Computed values

Formula; Symmetry; Case; Theory; Average volume per atom [Å^3/atom]
Sr₂AuAs; R-3m, No. 166; -; rMS-RPBEl; 34
FeZn₂Cu; P4/mmm, No. 123; -; TM; 12
Mn₂N; P6₃/mmc, No. 194; under 6 GPa; TM; 8
CaTi₂O₅; C2, No. 5; -; r2SCAN0; 12